{"formula": "orthorhombic Hf3ZrNi4", "sg": "#44", "xc": "r²SCAN", "average energy of a set of vacancies [eV]": 2.24}
{"formula": "Ti6Ru7Be", "sg": "R-3", "xc": "r²SCAN", "average energy of a set of vacancies [eV]": 3.04}
{"formula": "orthorhombic Nb3Ni2Si", "sg": "#74", "xc": "r²SCAN", "average energy of a set of vacancies [eV]": 2.09}
{"formula": "rhombohedral Nb6Tc7Al", "sg": "#148", "xc": "r²SCAN", "average energy of a set of vacancies [eV]": 2.65}
{"formula": "MoCrAl3Si", "sg": "P2/c", "xc": "r²SCAN", "average energy of a set of vacancies [eV]": 2.03}
{"formula": "monoclinic HfZr3Fe6Al2", "sg": "#8", "xc": "r²SCAN", "average energy of a set of vacancies [eV]": 2.41}
{"formula": "Y2Hf3Ge4", "sg": "Pnma", "xc": "r²SCAN", "average energy of a set of vacancies [eV]": 2.09}
{"formula": "rhombohedral Ti4Mn2CoSn", "sg": "#166", "xc": "r²SCAN", "average energy of a set of vacancies [eV]": 0.92}
{"formula": "orthorhombic Y2AlSi", "sg": "#38", "xc": "r²SCAN", "average energy of a set of vacancies [eV]": 2.28}
{"formula": "orthorhombic CoPd2", "sg": "#71", "xc": "r²SCAN", "average energy of a set of vacancies [eV]": 1.31}
{"formula": "B2 RhAl", "xc": "r²SCAN", "average energy of a set of vacancies [eV]": 0.92}
{"formula": "orthorhombic CaCuGa", "sg": "#62", "xc": "r²SCAN", "average energy of a set of vacancies [eV]": 1.25}
{"formula": "AuBe5-type ZrNi5", "sg": "#216", "xc": "r²SCAN", "average energy of a set of vacancies [eV]": 1.98}
{"formula": "trigonal Fe2Co3Ga", "sg": "#164", "xc": "r²SCAN", "average energy of a set of vacancies [eV]": 1.43}
{"formula": "ScHf4TaSi4", "sg": "P4/mnc", "xc": "r²SCAN", "average energy of a set of vacancies [eV]": 2.94}
{"formula": "Sc2Nb3Si4", "sg": "P21/c", "xc": "r²SCAN", "average energy of a set of vacancies [eV]": 2.81}
{"formula": "monoclinic VMoAl3Si", "sg": "#5", "xc": "r²SCAN", "average energy of a set of vacancies [eV]": 2.49}
{"formula": "Zr3Nb2MnGe3", "sg": "Immm", "xc": "r²SCAN", "average energy of a set of vacancies [eV]": 2.49}
{"formula": "fluorite-type AuIn2", "xc": "r²SCAN", "average energy of a set of vacancies [eV]": 0.74}
{"formula": "ZrGe2", "sg": "Fddd", "xc": "r²SCAN", "average energy of a set of vacancies [eV]": 2.13}
{"formula": "TmLu3Al8", "sg": "P3m1", "xc": "r²SCAN", "average energy of a set of vacancies [eV]": 1.79}
{"formula": "rhombohedral Ti2Mo4CoAl", "sg": "#166", "xc": "r²SCAN", "average energy of a set of vacancies [eV]": 2.36}
{"formula": "tetragonal Zr6GeSi", "sg": "#81", "xc": "r²SCAN", "average energy of a set of vacancies [eV]": 2.43}
{"formula": "rhombohedral Fe3Co4Al", "sg": "#166", "xc": "r²SCAN", "average energy of a set of vacancies [eV]": 1.90}